First-principles data

Q: What does PET-MAD-S 1.6 (machine-learned potential) give for BaCdSn2 (space group Amm2)?
A: The lowest ω_opt(Γ) (< 0 if imaginary) is 18.00 cm-1.

Task: estimate the DFT-PBE result for SnO2 (space group P6_222) (remark: doubtful).
Answer: direction-averaged hole mass mh (harmonic mean) 6.424 m₀

Q: What does PET-OMat-S (machine-learned potential) give for CsPbBr2I (space group P4/mmm) ((100)-plane biaxial strain: +1.6%) (remark: without LO-TO splitting)?
A: The highest Γ-point phonon frequency is 69 cm-1.

Task: estimate the optB86b-vdW result for Bi3AlO6 (space group R3).
Answer: calculated Eg 2.33 eV

Q: What does DFT-PBE give for HfZrGe2Se8 (space group P2)?
A: The average nearest-neighbor distance at the 3-coordinate Se site is 2.800 Å.

Task: estimate the PET-OMat-S (machine-learned potential) result for LiCaN (space group Pnma) (+2% (001) biaxial strain, out-of-plane dimension fixed).
Answer: E_strained − E_unstrained 5.713 meV/atom and ⟨σ∥⟩ (tension positive) 3.075 GPa

Task: estimate the WC result for WO3 (space group Pm-3m) ([001] axis strained uniaxially by +0.8%).
Answer: lowest ω_opt(Γ) (< 0 if imaginary) -296.5 cm-1

Q: What does PET-OMAD-S (machine-learned potential) give for In2GaP3 (space group Imm2) ([010] axis strained uniaxially by +0.8%) (remark: without LO-TO splitting)?
A: The highest Γ-point phonon frequency is 352 cm-1.

Q: What does GW (G₀W₀@PBE) give for ScInN2 (space group P4/mmm) (+2.4% uniaxial strain along [110])?
A: The calculated lowest direct band-gap energy E_dir is 1.018 eV.

Task: estimate the MACE-MPA-0 (machine-learned potential) result for W4VN5 (space group I4/m) (pressurized to 3 GPa).
Answer: atomic volume 10.0 A^3/atom

Task: estimate the DFT-PBE result for RbOH (space group Cmcm) ((001)-plane biaxial strain: +1%).
Answer: E_strained − E_unstrained 0.068 meV/atom and ⟨σ∥⟩ (tension positive) 0.237 GPa

Q: What does DFT-PBE give for Fe2CoNi (space group P4/mmm) ([001] axis strained uniaxially by +0.5%)?
A: The net magnetic moment μ is 1.91 Bohr magnetons per atom.

Task: estimate the DFT-PBE result for hexagonal CsMgCl3.
Answer: lowest ω_opt(Γ) (< 0 if imaginary) 30.06 cm-1, average high-frequency dielectric constant 2.624, mean long-wavelength refractive index 1.620 and birefringence (ne − no) 0.017

Q: What does MACE-MPA-0 (machine-learned potential) give for Sn2Pb3Ge5 (space group I-4m2) (remark: without LO-TO splitting)?
A: The highest Γ-point phonon frequency is 178 cm-1.

Task: estimate the HSE06@PBE result for Na2LiClBr2 (space group P3m1) (-3% (0001) biaxial strain, out-of-plane dimension fixed).
Answer: calculated lowest direct band-gap energy E_dir 5.496 eV

Q: What does RPBE give for HfWO5 (space group Pmn2_1)?
A: The CBM effective mass is 0.82 m₀.

Task: estimate the DFT-PBEsol result for HfVO4 (space group R-3m).
Answer: atomic volume 9.6 A^3/atom

Q: What does PBE0 give for ZrSn2PtSe8 (space group C2/m) (strained +1.5% in shear between [001] and [010])?
A: The calculated lowest direct band-gap energy E_dir is 1.400 eV.

Q: What does DFT-PBEsol give for Ge3C (space group P3m1)?
A: The DOS near EF (about ±0.2 eV) is 0.143 states/eV per atom.

Task: estimate the SCAN result for ordered InP0.5As0.5 (space group P-4m2) ((001)-plane biaxial strain: +1%).
Answer: calculated lowest direct band-gap energy E_dir 0.369 eV

Task: estimate the DFT-r2SCAN result for α-CaGe2.
Answer: calculated Eg 0.00 eV

Q: What does PET-OMat-S (machine-learned potential) give for orthorhombic perovskite BaTiO3 (uniaxially strained by +3% along [010], zero transverse strain)?
A: The lowest ω_opt(Γ) (< 0 if imaginary) is 60.19 cm-1.

Q: What does DFT-PBEsol give for Ti2NbCo4Al5 (space group Pm) (-1.5% biaxial strain in the (100) plane)?
A: The lattice parameter along the a axis is 5.438 Å, the unit-cell parameter b is 3.621 Å, the unit cell dimension c is 8.414 Å, the ρ_calc is 5.875 g/cm^3, the mean distance to the closest neighbouring atom is 2.514 Å and the shortest Nb–X distance (X in the first shell) is 2.578 Å.

Q: What does DFT (LDA) give for CdAl2SnO6 (space group P-3m1) (+0.75% biaxial strain in the (0001) plane)?
A: The atomic volume is 11.0 A^3/atom.

Task: estimate the DFT-PBEsol result for PdSi (space group F-43m).
Answer: ρ_calc 5.713 g/cm^3, mean distance to the closest neighbouring atom 2.333 Å, lattice parameter along the a axis 5.387 Å and shortest Pd–X distance (X any atom) 2.333 Å
In experiments on PdSi (Pnma), the density is 7.69 g/cm³.

Q: What does DFT-PBE give for WTiO4 (space group Cmmm) ([001] axis strained uniaxially by +2.4%)?
A: The atomic volume is 11.2 A^3/atom.

Q: What does DFT-PBE give for GaAlO3 (space group R3c) ((0001)-plane biaxial strain: -2%)?
A: The direction-averaged hole mass mh (harmonic mean) is 1.422 m₀ and the E_strained − E_unstrained is 12.52 meV/atom.

Q: What does DFT-PBE give for CoSi2 (space group P-3m1) (at the lattice parameters of CoGe2)?
A: The mean distance to the closest neighbouring atom is 2.428 Å and the average nearest-neighbor distance at the 3-coordinate Si site is 2.428 Å.

Q: What does DFT-PBEsol give for a sheet of ScGa2Sb3Te9?
A: The mean distance to the closest neighbouring atom is 2.851 Å, the out-of-plane distance between the outermost atoms is 6.997 Å, the lattice parameter along the a axis is 7.163 Å and the average nearest-neighbor distance at the 6-coordinate Sc site is 2.906 Å.

Task: estimate the PET-OMat-S (machine-learned potential) result for LiSb2 (space group Cmcm) ((100)-plane biaxial strain: -0.75%).
Answer: atomic volume 24.5 A^3/atom

Q: What does MS2 give for α-Hg2MoO4 (space group C2/c) (remark: doubtful: it includes the strain energy of another functional's geometry)?
A: The ΔEf is -1.24 eV per atom.

Q: What does DFT-r2SCAN give for Sr2ZrMnO6 (space group Fm-3m)?
A: The maximum atom-resolved spin moment is 2.810 μ_B.